Computed values

P₂Se₃ in P-3m1, #164, at the lattice parameters of As₂Se₃ | r2SCAN+D3(BJ) | lowest optical phonon at the zone centre (negative if imaginary): -148.2 cm⁻¹
NaPbTlBr₆ in P312, #149 | HSE | formation energy: -0.99 eV per atom
SrPdGa in P-6m2, #187 | SevenNet-l3i5 (machine-learned potential) | bulk modulus: 54 GPa
ordered Si₀.₅Ge₀.₂₅Sn₀.₂₅ in Fmm2, #42, ε_[001] = +1.5%, uniaxial | PET-OMat-S (machine-learned potential) | volume: 26.3 Å³ per atom
AuIrSe2 in R-3m | PET-OMAD-S (machine-learned potential) | formation energy: -0.16 eV per atom
Hf2Mo3VC6 in P3m1 | GGA-PBEsol | volume: 10.5 Å³ per atom
CaAl2O4 in P21/m, -0.8% biaxial strain in the (001) plane | rigid-ion Morse (force field) | lowest optical phonon at the zone centre (negative if imaginary): 177.6 cm⁻¹
V₆CuNi in Pm-3, #200 | r²SCAN | volume: 12.6 Å³ per atom
Hf₂GaO in R3m, #160 | GGA-PBEsol | lowest optical phonon at the zone centre (negative if imaginary): 63.15 cm⁻¹
Y3Fe2Mg in P4/mmm | PET-OMat-S (machine-learned potential) (remark: without LO-TO splitting) | highest zone-center phonon: 211 cm⁻¹
marcasite-type RuN₂, ε_[001] = +3%, uniaxial | SCAN | volume: 9.1 Å³ per atom
Y3GaSe2 in Immm, -2% biaxial strain in the (001) plane | optB88-vdW | density of states within about 0.2 eV of the Fermi level: 0.224 states/eV per atom
InAlPAs in R3m, #160 | r²SCAN (remark: without LO-TO splitting) | highest zone-center phonon: 436 cm⁻¹
YAgS₂ in P-42₁m, #113, at the lattice parameters of YAgSe₂ | GW (G0W0@r2SCAN) | theoretical band gap: 2.30 eV
Co₃Ga in I4/mmm, #139 | HSE | theoretical band gap: 0.00 eV
AuCu₂SbS₄ in I-42m, #121 | MGGAC | density of states within about 0.2 eV of the Fermi level: 0.036 states/eV per atom
Cs₂Al₂P₂S in C2/m, #12, (001) biaxial strain, ε = -2% | HSE | volume: 27.3 Å³ per atom
SiC in P42/mnm | r²SCAN | theoretical smallest direct gap: 3.304 eV; vs experiment: SiC (cubic, F-43m): smallest direct gap 6.0 eV (300 K)
3R-TaSe₂ in R3m, #160, shear strain of +3% between the [1-100] and [11-20] directions | rev-vdW-DF2 | lowest optical phonon at the zone centre (negative if imaginary): 134.0 cm⁻¹
Rb₂PdF₆ in P-3m1, #164 | vdW-DF2 | bulk modulus: 30 GPa
CaGe₂Si₂ in P6₃/mmc, #194 | WC (remark: doubtful) | density of states within about 0.2 eV of the Fermi level: 0.299 states/eV per atom
HgGa₂S₂Se₂ in C2, #5, P = 2 GPa | GGA-PBEsol (remark: without LO-TO splitting) | highest zone-center phonon: 353 cm⁻¹
Ta₅C₂Ge₂Sn in R3m, #160 | optB88-vdW | formation energy: 0.23 eV per atom
TiPt5P in P4/mmm | HISS (remark: without LO-TO splitting) | highest zone-center phonon: 363 cm⁻¹